DFT results

Compound & Symmetry & Case & Method & Remark & Defect formation energy [eV] \\
\hline
Au3Pt2Y3 & P31m & neutral Pt antisite on the Au site, vs. pure elements, 24 atoms/cell & r²SCAN & - & -0.43 \\
SnGe4Se3Te2 & Cm & neutral Sn antisite on the Te site (3-fold site), vs. pure elements, 30 atoms/cell & OFR2 & doubtful: it includes the strain energy of another functional's geometry & 1.25 \\
Sc8CN3S3 & R-3m & neutral S vacancy, vs. pure elements, 30 atoms/cell & MACE-MPA-0 (machine-learned potential) & - & 3.96 \\
Ni2ScP2 & P-3m1 & neutral Ni vacancy, vs. pure elements, 30 atoms/cell & r2SCAN+rVV10 & - & 1.71 \\